Calculated properties

* wurtzite AlN, O-Sc pair (O_N–Sc_Al), Cs-symmetric defect, net charge -1: RPBE at r²SCAN's lattice mean distance from O to 2 Al neighbours (for the defect's O) 1.782 Å